Simulation summary

r2SCAN on r2SCAN+rVV10 geometries predicts that a Si atom (in H8NSi3; bonded to 2 H and N, and to N of the surface) of the adsorbed product of the step N-H* + SiH3(NSi2H6) → N-SiH2(NSi2H6)* + H2 on β-Si3N4(0001) (6.0 NH2/nm², 6.0 NH/nm²) (coverage 0.67 per nm²) (remark: the product may have lower forms) has a Si Bader charge (ground state) of 2.87 e, a Bader atomic charge q(Si) in the core-hole final state, hole charge counted of 2.43 e and a number of electrons gained by the adsorbate on core-hole formation from Bader analysis, which overestimates the charge transfer of 0.34. r2SCAN on r2SCAN+rVV10 geometries gives a surface Si atom (bonded to F and 2 Si, and to C of the adsorbate; 1.4 Å below the adsorbate-free surface's top heavy atom) beside reacted CO2 (inserted into a surface Si-Si bond) on F/Si(100)-(2×1) (1 ML, one F per dimer atom) (coverage 0.85 per nm²) (remark: other products may be lower) a Si Bader charge (ground state) of 1.46 e and a Bader atomic charge q(Si) in the core-hole final state, hole charge counted of 0.44 e. r2SCAN gives the Nb_Zr-Si_Zr complex in monoclinic ZrO2 (charge +1, atom: Si with 4 O at 1.64 to 1.71 Å, part of the defect) a net Bader charge on Si in the ground state of 3.16 e.